Computed values

Calculations on the reaction O-[C6H11]* + MoO2Cl2 → O-MoOCl2(O[C6H11])* at a full inhibitor layer of 3-hexyne (bound by hexyne + H* → C6H11*; 2.5 per nm²) on amorphous HfO2 surface bearing 6.7 OH groups per nm² (1.19 nm² cell, gas at 10 Pa) with transition-state theory on rev-vdW-DF2//r2SCAN+rVV10 (remark: not checked against measurements; from a constrained structure, not a true saddle; one patch of a glass that a learned potential made; with estimated vibrations) yield a log10 of the rate constant of the reaction from the adsorbed state in s⁻¹ (400 °C) of 2.3.

Calculations on the reaction O-[C4H12NSi]* + HfCp2Me2 → O-Hf(C5H5)2Me* + [C4H12NSi]Me (HfCp2Me2 = bis(cyclopentadienyl)dimethylhafnium) at a full inhibitor layer of bis(dimethylamino)dimethylsilane (bound by SiMe2(NMe2)2 + H* → SiC4H12N* + C2H7N; 2.1 per nm²) on amorphous SiO2 surface bearing 4.1 OH groups per nm² (1.45 nm² cell, gas at 10 Pa) with transition-state theory on rev-vdW-DF2//r2SCAN+rVV10 (remark: not checked against measurements; a higher saddle may lie on the way; from a constrained structure, not a true saddle; one patch of a glass that a learned potential made; the slab has a lower form; with estimated vibrations) yield a log10 of the rate constant of the reaction from the adsorbed state in s⁻¹ (250 °C) of -16.2.